Simulation summary

## metal-insulator-metal stack (amorphous HfO₂, TiN(001) electrodes, O excess of 5.2 atoms/nm²), Ti atom (bonded to 1 F at 1.92 Å and 5 N at 2.08 to 2.17 Å; bonded to the added F; in the electrode's outer plane) at F on O's site (1.9 Å into the amorphous HfO2 from the electrode's outer plane) in a stack
DFT-r2SCAN results
remark: one small model of the interface; the stack has a lower, rebuilt form
ground-state Bader charge of Ti: 2.06 e

## clean (001) face of TiSi₂ in the C54 structure, surface Ti atom (bonded to 8 Si, and to Cl and Si of the adsorbate; 0.1 Å above the adsorbate-free surface's top heavy atom; one of 2 alike) beside reacted Si2Cl6 (split into Cl2Si2 (on Si and Ti), 3 × Cl (on Ti) and Cl (on Si and Ti)), adsorption density 0.64 nm⁻²
r2SCAN on r2SCAN+rVV10 geometries results
remark: the thin slab distorts; the surface is metastable, as it has a lower form; other products may be lower
ground-state Bader charge of Ti: 1.39 e
final-state partial charge on Ti from Bader analysis, including the charge of the core hole: 0.99 e
difference between the highest and lowest initial-state Ti 2p3/2 shifts of like atoms: 0.08 eV